Calculated properties

rev-vdW-DF2 gives the reaction Ru(MeCp)2* → Ru(MeCp)* + (MeCp)* on Ru(0001) precovered with 7.5 CO per nm² (slab cell with a surface area of 1.59 nm²) (remark: this method missed its lab check on clean surfaces' barriers; any barrier to entering the layer is left out) a saddle-point energy with respect to the gaseous reactant of -0.28 eV.

RPBE//rev-vdW-DF2 predicts that the reaction MoOCl4* → MoOCl3* + Cl* on Mo(321) precovered with 5.4 Al per nm² (1.11 nm² cell) (remark: the top lies below the separated reactants or products) has a saddle-point energy with respect to the gaseous reactant of -2.90 eV and a transition-state energy relative to that on the clean surface, both referenced to the gas phase of 1.70 eV.